{"formula": "Zn₃CdMg₂O₆", "sg": "P3m1", "xc": "PBEsol", "cell length a [Å]": 3.051, "length of lattice vector c [Å]": 15.03, "mass density [g/cc]": 6.211, "average nearest-neighbour interatomic distance [Å]": 2.140, "shortest Mg–X distance (X in the first shell) [Å]": 2.106, "longest Mg–neighbour distance in the first coordination sphere [Å]": 2.121}
{"formula": "TiCr3N4", "sg": "Pm-3m", "xc": "PBEsol", "remark": "not the ground state; doubtful", "bulk modulus B [GPa]": 270}
{"formula": "MnFe2Ni9", "sg": "Cmmm", "case": "+3% biaxial strain in the (100) plane, other dimensions held", "xc": "PBE", "total magnetic moment per atom [Bohr magnetons per atom]": 1.23}
{"formula": "V6OsGe", "sg": "Pm-3", "xc": "PBE", "average volume per atom [Å³ per atom]": 13.6}
{"formula": "BiSnCuAu", "sg": "P3m1", "xc": "PET-OMat-S (machine-learned potential)", "remark": "without LO-TO splitting", "highest phonon wavenumber at q = 0 (without LO–TO splitting) [cm⁻¹]": 187}
{"formula": "Ga₃InN₄", "sg": "P3m1", "xc": "PBE", "ΔEf [eV per atom]": -0.25}
{"formula": "RuTiBa₂O₆", "sg": "Fm-3m", "case": "relaxed from I4/m", "xc": "PBEsol", "remark": "doubtful: it includes the strain energy of another functional's geometry", "ΔE relative to Fm-3m [meV/atom]": -0.01}
{"formula": "Ga₃InSe₄", "sg": "P3m1", "xc": "r²SCAN+D3(BJ)", "cell length a [Å]": 3.816, "length of lattice vector c [Å]": 32.53, "mass density [g/cc]": 5.181, "average nearest-neighbour interatomic distance [Å]": 2.496}
{"formula": "cubic TiBaO₃", "sg": "Pm-3m", "experiment": "TiBaO3 (P4mm): electron mass 6.5 m_e", "xc": "PBEsol", "me* [m_0]": 0.56}
{"formula": "AlGaAsSb", "sg": "P3m1", "case": "ε_[1-100] = +2.4%, uniaxial", "xc": "PBE+D3", "E(ε) − E(0) [meV/atom]": 3.895, "uniaxial stress (+ tensile, − compressive) [GPa]": 2.015}
{"formula": "PbSrRb₂Br₆", "sg": "P2₁/c", "case": "ε_[100] = -3.6%, uniaxial", "xc": "PBE", "cell length a [Å]": 11.21, "b-axis length [Å]": 8.195, "length of lattice vector c [Å]": 8.536, "mass density [g/cc]": 4.002, "average nearest-neighbour interatomic distance [Å]": 3.118, "shortest Rb–X distance (X in the first shell) [Å]": 3.431}
{"formula": "LuSiGeNbO₈", "sg": "I-4m2", "xc": "PBE", "low-frequency dielectric constant": 17.3}